DFT results

A Zn atom (bonded to 4 O; 3.03 Å from the defect) at interstitial H (charge -1; as H on metal; nearest metals Zn at 1.5 Å, Zn at 2.0 Å, Zn at 2.7 Å, Zn at 2.8 Å and Zn at 3.0 Å) in a-Ga-Zn-O (cation ratio Ga:Zn = 1:5) was studied in DFT (r2SCAN) (remark: such values missed their lab check; a learned potential made the glass; usually not the lowest form at this charge), where its ⁶⁷Zn quadrupole coupling C_Q (eQV_zz/h) equals 27.0 MHz and its quadrupolar asymmetry equals 0.24.